Calculated properties

When a surface F atom (bonded to Hf; 0.5 Å below the adsorbate-free surface's top heavy atom) beside intact adsorbed H2O on surface-fluorinated (-111)-oriented monoclinic HfO2 (fluorine areal density 18.3 nm⁻²) (θ = 0.76 nm⁻²) is calculated with PBEsol ΔSCF on r2SCAN+rVV10 geometries (remark: its lab check passed, but had no case like this; the surface is metastable, as it has a lower form; a bond of the surface opens), the core-level F 1s binding energy (from the vacuum level of the adsorbate-free surface, calibrated to one measured line) is 691.11 eV.